Computed values

r2SCAN+D3(BJ)-ATM run on SrNbO3 (space group Pnma), (001) surface, 11.3 Å film finished: electron work function = 2.8 eV